Within optB88-vdW//r2SCAN+rVV10, an inhibitor layer of octylphosphonic acid (bound by OctPO3H2 → PC8H18O3* + ½ H2) on bare TiN(100) (1.78 nm² cell) (remark: r2SCAN+rVV10 missed its lab check on layers' densities and losses; its electronic state is in doubt; the layer may not be full) is found to have a saturation coverage (until sites run out or further molecules gain over 2.0 eV less than the first) of 5.0 molecules per nm². An inhibitor layer of 1,2-ethanedithiol (bound by ethanedithiol → C2H5S2* + ½ H2) on bare W(110) (1.48 nm² cell) was studied in r2SCAN+rVV10 (remark: this method missed its lab check on layers' densities and losses; a denser layer of further products may form), where its saturation coverage (until sites run out or further molecules gain over 2.0 eV less than the first) equals 3.4 molecules per nm².